DFT results

crystal  system  method  remark  result
indium zinc oxide (amorphous, 1 In per 3 Zn)  Zn atom (bonded to 4 O; 3.42 Å from the defect) at an O vacancy (charge 0; the missing O was bonded to 2 In and 1 Zn; nearest metals In at 2.0 Å, In at 2.1 Å, Zn at 2.6 Å, Zn at 2.8 Å and Zn at 3.4 Å)  r2SCAN  such values missed their lab check; a learned potential made the glass; it may ionize in a larger cell  quadrupole coupling C_Q of ⁶⁷Zn 18.0 MHz; field-gradient asymmetry η 0.41
amorphous In-Ga-Zn oxide (In:Ga:Zn = 1:4:1)  Zn atom (bonded to 5 O at 1.89 to 2.22 Å), defect-free, quenched sample 5  r2SCAN  such values missed their lab check; a learned potential made the glass  quadrupole coupling C_Q of ⁶⁷Zn -21.4 MHz; field-gradient asymmetry η 0.49
gallium zinc oxide (amorphous, 1 Ga per 5 Zn)  Zn atom (bonded to 4 O at 1.94 to 2.10 Å), no defects, quench #7  HSE06 on r2SCAN geometries  such values missed their lab check; a learned potential made the glass; the sign means little, as η is near 1  quadrupole coupling C_Q of ⁶⁷Zn -26.6 MHz
amorphous phase of In-Ga-Zn-O with 1:3:6 cation stoichiometry  Zn atom (bonded to 5 O; 3.44 Å from the defect) at interstitial H (charge -1; as H on metal; nearest metals Zn at 1.6 Å, In at 2.2 Å, Zn at 2.6 Å, Ga at 2.7 Å and Ga at 3.1 Å)  HSE06 on r2SCAN geometries  such values missed their lab check; a learned potential made the glass; usually not the lowest form at this charge; includes a lasting rearrangement of the glass  quadrupole coupling C_Q of ⁶⁷Zn 12.5 MHz
indium zinc oxide (amorphous, 1 In per 5 Zn)  Zn atom (bonded to 4 O at 1.96 to 2.16 Å), no defects, quench #6  r2SCAN  such values missed their lab check; a learned potential made the glass  quadrupole coupling C_Q of ⁶⁷Zn -23.8 MHz; field-gradient asymmetry η 0.86
indium zinc oxide (amorphous, 5 In per 1 Zn)  Zn atom (bonded to 4 O at 1.97 to 2.11 Å), no defects, quench #5  r2SCAN  such values missed their lab check; a learned potential made the glass  quadrupole coupling C_Q of ⁶⁷Zn 23.6 MHz; field-gradient asymmetry η 0.42
amorphous phase of In-Ga-Zn-O with 1:2:1 cation stoichiometry  Zn atom (bonded to 4 O; 3.12 Å from the defect) at an O vacancy with one H 3.9 Å away (charge -1; as H on metal; the missing O was bonded to 1 In and 2 Ga; the metals nearest to the vacant site are In at 1.4 Å, Ga at 1.7 Å, Zn at 2.2 Å, Ga at 2.8 Å and Zn at 3.6 Å)  HSE06 on r2SCAN geometries  such values missed their lab check; a learned potential made the glass; metals trap two of the electrons, and in HSE06 such forms are almost never as stable as charge +1  quadrupole coupling C_Q of ⁶⁷Zn 13.9 MHz
amorphous phase of In-Ga-Zn-O with 1:1:2 cation stoichiometry  Zn atom (bonded to 4 O; 2.43 Å from the defect) at interstitial H (charge -1; as a hydroxyl; nearest metals Ga at 2.3 Å, Zn at 2.4 Å, In at 3.0 Å, Ga at 3.1 Å and In at 3.1 Å)  LAK on r2SCAN geometries  such values missed their lab check; a learned potential made the glass; it may ionize in a larger cell; metals trap two of the electrons, and in HSE06 such forms are almost never as stable as charge +1  quadrupole coupling C_Q of ⁶⁷Zn 11.8 MHz
amorphous Ga-Zn oxide (Ga:Zn = 1:2)  Zn atom (bonded to 4 O; 3.45 Å from the defect) at interstitial H (charge +1; as a hydroxyl; nearest metals Zn at 2.4 Å, Zn at 2.4 Å, Zn at 2.4 Å, Ga at 2.6 Å and Zn at 2.8 Å)  r2SCAN  such values missed their lab check; a learned potential made the glass; includes a lasting rearrangement of the glass; the sign means little, as η is near 1  quadrupole coupling C_Q of ⁶⁷Zn -10.9 MHz; field-gradient asymmetry η 0.98
amorphous Ga-Zn oxide (Ga:Zn = 2:1)  Zn atom (bonded to 4 O; 3.87 Å from the defect) at interstitial H (charge -1; as H on metal; nearest metals Ga at 1.5 Å, Zn at 2.2 Å, Ga at 2.7 Å, Ga at 3.2 Å and Zn at 3.7 Å)  r2SCAN  such values missed their lab check; a learned potential made the glass; usually not the lowest form at this charge  quadrupole coupling C_Q of ⁶⁷Zn 33.7 MHz; field-gradient asymmetry η 0.55
amorphous InGaZnO4 (cooled at 3 K/ps)  Zn atom (neighbours O at 1.97, 2.03 and 2.05 Å; H at 1.62 Å; nearest metal Zn at 2.77 Å; 1.62 Å from the defect) at an O vacancy with one H 2.2 Å away (charge -1; as H on metal; the missing O was bonded to 2 Ga and 1 Zn; the metals nearest to the vacant site are Ga at 1.6 Å, Ga at 1.6 Å, Zn at 2.1 Å, Ga at 3.2 Å and Zn at 3.4 Å)  LAK on r2SCAN geometries  such values missed their lab check; a learned potential made the glass; metals trap two of the electrons, and in HSE06 such forms are almost never as stable as charge +1  quadrupole coupling C_Q of ⁶⁷Zn -22.7 MHz; field-gradient asymmetry η 0.70
amorphous phase of In-Ga-Zn-O with 3:1:2 cation stoichiometry  Zn atom (bonded to 6 O; 3.48 Å from the defect) at an O vacancy holding one H (charge -1; as H on metal; the missing O was bonded to 1 In and 2 Zn; nearest metals Zn at 1.8 Å, In at 1.9 Å, Zn at 1.9 Å, In at 3.1 Å and Ga at 3.5 Å)  HSE06 on r2SCAN geometries  such values missed their lab check; a learned potential made the glass; it may ionize in a larger cell; metals trap two of the electrons, and in HSE06 such forms are almost never as stable as charge +1; the sign means little, as η is near 1  quadrupole coupling C_Q of ⁶⁷Zn -9.3 MHz
amorphous phase of In-Ga-Zn-O with 5:1:6 cation stoichiometry  Zn atom (neighbours O at 1.93, 1.95 and 1.96 Å; H at 1.73 Å; nearest metal Zn at 3.00 Å; 1.73 Å from the defect) at an O vacancy holding one H (charge -1; as H on metal; the missing O was bonded to 2 In and 2 Zn; nearest metals Zn at 2.0 Å, In at 2.0 Å, Zn at 2.2 Å, In at 2.4 Å and Zn at 3.1 Å)  r2SCAN  such values missed their lab check; a learned potential made the glass; it may ionize in a larger cell; metals trap two of the electrons, and in HSE06 such forms are almost never as stable as charge +1  quadrupole coupling C_Q of ⁶⁷Zn 20.0 MHz; field-gradient asymmetry η 0.10
indium zinc oxide (amorphous, 1 In per 2 Zn)  Zn atom (bonded to 3 O and 1 H; to 3 O without the defect; 1.70 Å from the defect) at an O vacancy holding one H (charge +1; as H on metal; the missing O was bonded to 1 In and 3 Zn; nearest metals Zn at 1.9 Å, Zn at 2.0 Å, In at 2.3 Å, Zn at 2.6 Å and Zn at 3.4 Å)  HSE06 on r2SCAN geometries  such values missed their lab check; a learned potential made the glass; the sign means little, as η is near 1  quadrupole coupling C_Q of ⁶⁷Zn 26.6 MHz
amorphous In-Zn oxide (In:Zn = 2:1)  Zn atom (bonded to 4 O; 3.53 Å from the defect) at an O vacancy holding one H (charge -1; as H on metal; the missing O was bonded to 3 In and 1 Zn; nearest metals In at 1.9 Å, In at 2.1 Å, In at 2.6 Å, Zn at 2.7 Å and In at 2.9 Å)  r2SCAN  such values missed their lab check; a learned potential made the glass; it may ionize in a larger cell; metals trap two of the electrons, and in HSE06 such forms are almost never as stable as charge +1  quadrupole coupling C_Q of ⁶⁷Zn 43.0 MHz; field-gradient asymmetry η 0.07
gallium zinc oxide (amorphous, 5 Ga per 1 Zn)  Zn atom (bonded to 4 O; 3.41 Å from the defect) at interstitial H (charge -1; as H on metal; nearest metals Ga at 1.6 Å, Ga at 1.7 Å, Ga at 2.8 Å, Ga at 3.0 Å and Ga at 3.1 Å)  LAK on r2SCAN geometries  such values missed their lab check; a learned potential made the glass; usually not the lowest form at this charge  quadrupole coupling C_Q of ⁶⁷Zn 13.9 MHz
amorphous phase of In-Ga-Zn-O with 2:1:3 cation stoichiometry  Zn atom (with a share of the trapped electrons; neighbours O at 2.02, 2.08 and 2.10 Å; nearest metal Zn at 2.43 Å; 1.63 Å from the defect) at an O vacancy (charge 0; the missing O was bonded to 1 In, 1 Ga and 2 Zn; nearest metals Zn at 1.6 Å, Zn at 1.6 Å, In at 2.0 Å, Ga at 2.3 Å and Zn at 3.3 Å)  LAK on r2SCAN geometries  such values missed their lab check; a learned potential made the glass  quadrupole coupling C_Q of ⁶⁷Zn 22.2 MHz; field-gradient asymmetry η 0.11
amorphous phase of In-Ga-Zn-O with 5:1:3 cation stoichiometry  Zn atom (bonded to 4 O and 1 H; to 4 O without the defect; 1.77 Å from the defect) at an O vacancy holding one H (charge -1; as H on metal; the missing O was bonded to 2 In and 2 Zn; nearest metals Zn at 1.7 Å, Zn at 2.0 Å, In at 2.3 Å, In at 2.4 Å and Ga at 3.5 Å)  HSE06 on r2SCAN geometries  such values missed their lab check; a learned potential made the glass; it may ionize in a larger cell; metals trap two of the electrons, and in HSE06 such forms are almost never as stable as charge +1  quadrupole coupling C_Q of ⁶⁷Zn 21.4 MHz
gallium zinc oxide (amorphous, 1 Ga per 1 Zn)  Zn atom (bonded to 4 O; 2.90 Å from the defect) (the higher in coupling of 2 such) at interstitial H (charge -1; as H on metal; nearest metals Zn at 1.6 Å, Zn at 1.8 Å, Ga at 2.8 Å, Zn at 2.9 Å and Zn at 2.9 Å)  LAK on r2SCAN geometries  such values missed their lab check; a learned potential made the glass; usually not the lowest form at this charge; the sign means little, as η is near 1  quadrupole coupling C_Q of ⁶⁷Zn 30.3 MHz
indium zinc oxide (amorphous, 1 In per 1 Zn)  Zn atom (bonded to 4 O at 1.90 to 2.00 Å), no defects, quench #6  r2SCAN  such values missed their lab check; a learned potential made the glass  quadrupole coupling C_Q of ⁶⁷Zn 17.5 MHz; field-gradient asymmetry η 0.17
amorphous phase of In-Ga-Zn-O with 2:1:1 cation stoichiometry  Zn atom (bonded to 3 O; to 4 O without the defect; 1.57 Å from the defect) at an O vacancy with one H 3.1 Å away (charge -1; as H on metal; the missing O was bonded to 1 Ga and 2 Zn; the metals nearest to the vacant site are Zn at 1.6 Å, Ga at 1.6 Å, Zn at 2.2 Å, Zn at 2.6 Å and In at 3.3 Å)  LAK on r2SCAN geometries  such values missed their lab check; a learned potential made the glass; the structure isn't a minimum in HSE06; it may ionize in a larger cell; metals trap two of the electrons, and in HSE06 such forms are almost never as stable as charge +1  quadrupole coupling C_Q of ⁶⁷Zn 30.3 MHz
amorphous phase of In-Ga-Zn-O with 1:1:4 cation stoichiometry  Zn atom (bonded to 4 O at 1.95 to 1.96 Å), no defects, quench #5  HSE06 on r2SCAN geometries  such values missed their lab check; a learned potential made the glass  quadrupole coupling C_Q of ⁶⁷Zn -13.0 MHz
amorphous phase of In-Ga-Zn-O with 3:1:1 cation stoichiometry  Zn atom (with a share of the trapped electrons; neighbours O at 1.94, 2.10 and 2.41 Å; nearest metal Ga at 2.43 Å; 2.78 Å from the defect) at interstitial H (charge -1; as a hydroxyl; nearest metals In at 2.6 Å, Zn at 2.8 Å, In at 2.8 Å, In at 2.9 Å and In at 3.0 Å)  LAK on r2SCAN geometries  such values missed their lab check; a learned potential made the glass; it may ionize in a larger cell; metals trap two of the electrons, and in HSE06 such forms are almost never as stable as charge +1; includes a lasting rearrangement of the glass  quadrupole coupling C_Q of ⁶⁷Zn -31.0 MHz; field-gradient asymmetry η 0.74
amorphous phase of In-Ga-Zn-O with 2:1:2 cation stoichiometry  Zn atom (bonded to 4 O; 3.60 Å from the defect) at an O vacancy holding one H (charge -1; as H on metal; the missing O was bonded to 2 In and 1 Ga; nearest metals Ga at 1.6 Å, In at 1.6 Å, In at 2.8 Å, Ga at 3.2 Å and Zn at 3.5 Å)  r2SCAN  such values missed their lab check; a learned potential made the glass; it may ionize in a larger cell; metals trap two of the electrons, and in HSE06 such forms are almost never as stable as charge +1  quadrupole coupling C_Q of ⁶⁷Zn -19.6 MHz; field-gradient asymmetry η 0.78
amorphous phase of In-Ga-Zn-O with 1:3:2 cation stoichiometry  Zn atom (bonded to 4 O; 3.36 Å from the defect) at interstitial H (charge -1; as H on metal; nearest metals Ga at 1.8 Å, In at 1.9 Å, Ga at 3.1 Å, Ga at 3.3 Å and Ga at 3.3 Å)  HSE06 on r2SCAN geometries  such values missed their lab check; a learned potential made the glass; usually not the lowest form at this charge; includes a lasting rearrangement of the glass  quadrupole coupling C_Q of ⁶⁷Zn 33.1 MHz